Q: What does DFT-PBE give for Sr2CoMnO5 (P4/mmm) (+2.4% uniaxial strain along [001])?
A: The atomic volume is 12.8 Å³/atom.

Task: estimate the SCAN result for the bismuth tantalum telluride BiTaTe4 (P-6m2).
Answer: average DOS within approximately ±0.2 eV of the Fermi level 0.827 states/eV per atom

Q: What does PBE+D3(BJ) give for Pt3NbSSe7 (Pm)?
A: The average DOS within approximately ±0.4 eV of the Fermi level is 0.357 states/eV per atom.

Q: What does DFT-PBEsol give for the Mn-Pd compound MnPd2 (Pnma) (+2% biaxial strain in (001), no Poisson relaxation)?
A: The computed E_gap is 0.00 eV.

Task: estimate the WC result for Cd2SeTe (P-4m2).
Answer: frequency of the lowest Γ-point optical mode (negative values denote imaginary frequencies) 36.19 1/cm

Q: What does optB88-vdW give for the barium molybdenum arsenide BaMo2As2 (I4/mmm) (remark: without LO-TO splitting)?
A: The top zone-centre optical mode is 279 1/cm.

Task: estimate the optB88-vdW result for the Pt-Ni-Al compound PtNiAl2 (P4/mmm) ([010]–[001] shear strain: +3.38%).
Answer: frequency of the lowest Γ-point optical mode (negative values denote imaginary frequencies) 88.45 1/cm

Q: What does DFT-PBEsol give for Ru4IrNi3 (Fmm2) (-3% biaxial strain in the (010) plane)?
A: The unit-cell edge length a is 5.106 Å, the unit-cell edge length b is 8.488 Å, the cell length c is 8.873 Å, the D_calc is 13.34 g/cm^3, the average nearest-neighbor distance is 2.530 Å and the d_min(Ir–first shell) is 2.547 Å.